compound	system	theory	remark	vertical distance from cation layer 13 to cation layer 14, counted from the surface with positive bound charge [Å]	vertical distance from cation layer 14 to cation layer 15, counted from the surface with positive bound charge [Å]	vertical distance from cation layer 15 to cation layer 16, counted from the surface with positive bound charge [Å]
a free-standing (101) film of 16 cation layers cut from polar orthorhombic (Pca21) HfO2	polar axis c, bare, faces named by its polarization as cut	r2SCAN+rVV10	not checked against measurements; the film left that phase as it relaxed, and what it became depends on the search; the phase may yet survive in DFT; a lower form may have been missed	1.503	2.199	1.306